Simulation summary

## Ni3SnN (Pm-3m)
r²SCAN+rVV10 results
electronic density of states near the Fermi level (within about 0.4 eV): 0.516 states/eV per atom